DFT results

* Cu3Ni [Pm-3m, cubic]: r2SCAN meta-GGA ⟨q_Bader⟩(Ni) -0.07 e, ⟨q_Bader⟩(Cu) 0.02 e
* Rb2Tl2Se2S [C2/m]: r2SCAN+rVV10 energy separation between the two highest valence bands 1.08 eV
* C13H17N3O [P21]: r2SCAN+rVV10 ⟨q_Bader⟩(C) 0.31 e, ⟨q_Bader⟩(H) 0.04 e, ⟨q_Bader⟩(O) -1.12 e, ⟨q_Bader⟩(N) -1.23 e
* CuF7Rb4 [C2/m, monoclinic]: r2SCAN meta-GGA electron effective mass 3.40 m_e
* Cr3Mn2V [Cm, monoclinic]: r2SCAN meta-GGA product of resistivity and electron mean free path along the least favourable axis 18.7 ×10⁻¹⁶ Ω m²
* ScRhAl [P-62m]: r2SCAN meta-GGA real part of the dielectric constant at a wavelength of 633 nm -1.8, optical dielectric constant (imaginary part, 633 nm) 17
* Al3Ge2Y3 [Cmcm, orthorhombic]: r2SCAN meta-GGA Y 4d PDOS per atom integrated over occupied states 2.2, Y 4d-band center vs. EF (occupied states) -2.09 eV, Al 3p PDOS per atom integrated over occupied states 2.2, Al 3p-band center vs. EF (occupied states) -3.09 eV, Ge 4s PDOS per atom integrated over occupied states 1.2, Ge 4s-band center vs. EF (occupied states) -9.54 eV
* F4Fe3O2 [P1, triclinic]: r2SCAN+U E_form -2.2 eV/atom
* AgGa2Ir2 [P4/mbm, tetragonal]: r2SCAN meta-GGA real part of the dielectric constant at a wavelength of 633 nm -4.7, optical dielectric constant (imaginary part, 633 nm) 14
* Ag2CsNaPo2 [P-3m1, trigonal]: HSE06 hybrid DFT computed E_gap 0.6 eV
* Al4Ba2In3Zn [P-4m2, tetragonal]: r2SCAN meta-GGA shortest In–Al distance 2.76 angstrom, shortest Zn–Al distance 2.76 angstrom, shortest Ba–Al distance 3.60 angstrom
* C9H13NO4 [Cc, monoclinic]: r2SCAN+rVV10 N 2p PDOS per atom integrated over occupied states 3.9, mean energy of the filled nitrogen 2p states measured from the valence band edge -7.61 eV
* Ge2InNi9 [P4/mmm, tetragonal]: r2SCAN meta-GGA size of the Ge NMR quadrupolar coupling CQ 3.03 MHz, highest pure quadrupole resonance frequency of germanium 0.505 MHz
* Cl4Cu2LiNa [I-42m, tetragonal]: r2SCAN meta-GGA mean Na Bader volume 9.9 Å³, mean Li Bader volume 3.6 Å³, mean Cu Bader volume 15.8 Å³, mean Cl Bader volume 31.7 Å³
* Hf2BC [Cmcm]: r2SCAN meta-GGA EFG Vzz (B) -0.67 ×10²¹ V/m², ηQ(B) 0.10, size of the B NMR quadrupolar coupling CQ 0.661 MHz, highest pure quadrupole resonance frequency of boron 0.331 MHz, EFG Vzz (C) -0.86 ×10²¹ V/m², ηQ(C) 0.11
* Au2Ti3Zr3 [Pmm2, orthorhombic]: r2SCAN meta-GGA bulk modulus B 129 GPa
* C10H6I2 [Cc, monoclinic]: r2SCAN+rVV10 stiffness matrix element C44 12.0 GPa, stiffness matrix element C55 8.3 GPa, stiffness matrix element C66 3.5 GPa, stiffness matrix element C15 -5.7 GPa, stiffness matrix element C25 4.5 GPa, stiffness matrix element C35 -1.3 GPa
* Br8NaPu2Rb [P2/m, monoclinic]: r2SCAN+rVV10 magnetization M 0.0 μB per atom
* NbRu6Ti5 [Immm, orthorhombic]: r2SCAN meta-GGA interband contribution to ε2 at 3 eV 29, interband contribution to ε2 at 5 eV 15
* AsC2GaNb4 [P-6m2, hexagonal]: r2SCAN meta-GGA interband contribution to ε2 at 3 eV 16, interband contribution to ε2 at 5 eV 9.8
* InS3Y [R-3, rhombohedral]: r2SCAN meta-GGA pressure derivative of the band gap 19.1 meV/GPa, computed band gap volume deformation potential -1.51 eV, computed logarithmic volume derivative of the minimum direct bandgap -1.69 eV, inverse volume compressibility 78.9 GPa
* Fe9Y2Zr [R-3m, rhombohedral]: r2SCAN meta-GGA d ln μ/d ln V of the magnetic moment μ 0.84, inverse volume compressibility 113 GPa
* BaCaMg2Rh [P4/mmm, tetragonal]: r2SCAN meta-GGA DOS(EF) 0.57 per eV per atom
* Ag2RuZn5 [I4/mmm, tetragonal]: r2SCAN meta-GGA product of resistivity and electron mean free path along the least favourable axis 19.3 ×10⁻¹⁶ Ω m²